DFT results

Formula; Functional; Length of the breaking Ti-O bond in the transition state [Å]; Imaginary frequency of the transition state (magnitude, rigid slab) [cm^-1]; net QTAIM charge on the adsorbate in the transition state [e]; Change in forward activation energy on including zero-point energy [eV]
TiO(CH3CH(CH3)O)* → TiO* + CH3CH(CH3)O* on N/Ti-terminated TiN(100); rev-vdW-DF2; 3.62; 41; -0.63; -0.03